chromium dioxide (CrO$_{2}$) (Pbcn, No. 60) by r2SCAN+U => harmonic volumetric heat capacity at 298 K (r2SCAN+U) 3.19 MJ/(m³·K)